DFT results

* gaseous Si(O)Me2, name: dimethyloxosilicon: ωB97M-V//ωB97X-D3(BJ) oxygen 2p content of the orbital vacated by vertical electron removal 78 %, carbon 2p content of the orbital vacated by vertical electron removal 15 %, hole-orbital RMS radius (vertical ionisation) 1.4 Å
* one N2 molecule on free-standing monolayer 1H-MoS2 with one Mo vacancy, saddle-point configuration for penetration: r2SCAN+rVV10 (remark: the gas bonds to the opening on its way, and may stay there) pore dilation (average lateral displacement of the closest sheet atoms away from the guest species) -0.01 Å, maximum atomic displacement in the sheet 0.46 Å, membrane deformation energy 1.45 eV, total magnetization 0.00 μ_B
* CH2C(O)O(a) → CH2(a) + CO2(a) on the nickel (111) surface: harmonic transition-state theory on optB88-vdW//rev-vdW-DF2 (remark: the same calculation in rev-vdW-DF2 missed its lab check on barriers) log₁₀ of the forward rate constant k_f (s⁻¹) at 200 °C 6.7, log₁₀ of the forward rate constant k_f (s⁻¹) at 300 °C 7.9, log₁₀ of the forward rate constant k_f (s⁻¹) at 400 °C 8.8, log10 k_b (s⁻¹ per site, unit coverages) at 300 °C 5.3
* SiH3 on Si-precovered (8.8 nm⁻²), Si-terminated C54-TiSi2(111), supercell area of 1.36 nm²: r2SCAN+rVV10//rev-vdW-DF2 (remark: the same calculation in rev-vdW-DF2 missed its lab check on clean surfaces) E_form using SiH4 gas and H2 gas as references -0.63 eV, ΔE_ads relative to the clean surface (positive = weaker adsorption) -0.21 eV
* C on Se's site in free-standing monolayer WSe2 (2H) under 2% biaxial compression: rev-vdW-DF2 (remark: a lower bound, as the guest's own compounds aren't counted; not checked against measurements) E_f(q=0) under W-rich conditions with graphite as the C reference 2.10 eV, E_f(q=0) under Se-rich conditions with graphite as the C reference 2.82 eV
* α-quartz silica (P3221, No. 154), interstitial F atom complexed with an interstitial H atom (F_i–H_i), charge +1, spin 1/2, about C1 symmetry, nucleus: Si with 4 O at 1.59 to 1.69 Å, 1.69 Å from the atom with the most spin: DD-PBE0 on HSE06 geometries (remark: HSE06, which gave the structure, may spread the hole too far) Voronoi spin population of the atom -0.008 electrons
* gas-phase dissociative electron attachment e⁻ + GeCl2(OMe) → GeCl2 + OCH3⁻: ωB97M-V//ωB97X-D3(BJ) (remark: not checked against measurements) E_th (thermochemical, 0 K) 0.12 eV
* solid W(iPr-amd)(C5Me5)(CO)2, molecular crystal, P212121, Z = 4 (primitive cell): rev-vdW-DF2 (remark: this method missed its lab check on differences between like compounds; this functional's sublimation energies depend on the pseudopotentials) static sublimation energy without vibrational contributions 140.9 kJ mol⁻¹, latent heat of sublimation at 298 K, estimated by subtracting 2RT from the static energy 136.0 kJ mol⁻¹, static sublimation energy without molecular relaxation 145.0 kJ mol⁻¹, intramolecular energy change on going from the crystal conformation to the relaxed gas-phase conformation -4.1 kJ mol⁻¹
* a-InZnO (In:Zn = 1:1), O atom (bonded to 3 In and 1 Zn; 2.91 Å from the defect) at an O vacancy holding one H (charge +1; as H on metal; the missing O was bonded to 4 In; nearest metals In at 2.1 Å, In at 2.1 Å, In at 2.4 Å, In at 2.5 Å and In at 3.6 Å): HSE06 on r2SCAN geometries (remark: such values missed their lab check; a learned potential made the glass) NQCC C_Q for ¹⁷O 1.31 MHz
* amorphous 5:1:3 indium-gallium-zinc oxide, O atom (neighbours Ga at 1.93 Å (which has 5 O), Zn at 2.04 Å (4 O), Zn at 2.08 Å (5 O), In at 2.21 Å (6 O)), quenched sample no. 3, free of defects, convolved with a 1 eV broadening function, energies calibrated on the observed peak of ZnO: r2SCAN with half a core hole (remark: not checked against measurements; a learned potential made the glass) O K-edge XANES peak height (absolute cross section, peak 1 of 3) 1.12 Mb, O K-edge absorption cross section at the 2nd of 3 peaks 0.77 Mb, O K-edge absorption cross section at the 3rd of 3 peaks 0.96 Mb
* solid HfSn(OtBu)6, molecular crystal, P3, Z = 3 (primitive cell): r2SCAN+rVV10//rev-vdW-DF2 (remark: the same calculation in rev-vdW-DF2 missed its lab check on differences between like compounds) static sublimation energy without vibrational contributions 139.6 kJ mol⁻¹, latent heat of sublimation at 298 K, estimated by subtracting 2RT from the static energy 134.7 kJ mol⁻¹
* Si dangling bond with three O back bonds near the interface of SiO2 on 4H-SiC{0001} polar faces, 4.6 Å into the amorphous SiO2 from interface 1, the Si face, (0001), of 4H-SiC against SiO2, total charge 0, reaction: Si-H + HCl → Si-Cl + H2: RPBE (remark: one path at one site in one model; not checked against measurements) initial state (IS) energy with the noninteracting neutral passivated defect and HCl gas molecule as the reference 0.96 eV, energy of the activated complex (ref. charge-neutral passivated site alone and free HCl) 2.31 eV, energy of the separated products relative to the separated reactants -0.15 eV